{"compound": "strontium dihydride", "space_group": "No. 62", "system": "in the unit cell of BaH₂", "method": "DFT (PBEsol)", "remark": "doubtful", "harmonic average of the effective mass of holes over crystal directions [m0]": 2.486}